We ran evGW0@r²SCAN on tetragonal B2Al3N4P in I-4m2, no. 119 and found that its calculated band-gap energy is 2.5 eV.
When cubic Cd3HgSe4 in Pm-3m, no. 221 is calculated with LDA, the density of states within about 0.2 eV of the Fermi energy is 0.250 states/eV per atom.